First-principles data

We ran r2SCAN+rVV10 on a parallel bilayer of MgBr2 on GaSe with its upper layer shifted 5/12 of the cell's long diagonal from AbbA AbC stacking (sites lettered from the bottom, anions in capitals, strained to a common lattice, AbbA BcA is at 1/3) (remark: not checked against measurements) and found that its energy relative to AbbA BcA stacking is 6.58 meV per unit cell, its interlayer spacing between the facing atomic planes is 3.391 Å and its electrostatic potential step (vacuum above minus below) is 95.6 mV.

We ran r2SCAN+rVV10 on a parallel bilayer of CdI2-type ZnCl2 on GaS with its upper layer shifted 1/6 of the cell's long diagonal from AbbA AbC stacking (sites lettered from the bottom, anions in capitals, strained to a common lattice, AbbA BcA is at 1/3) (remark: not checked against measurements) and found that its energy relative to AbbA BcA stacking is 33.17 meV per unit cell, its interlayer spacing between the facing atomic planes is 3.483 Å and its electrostatic potential step (vacuum above minus below) is 45.4 mV.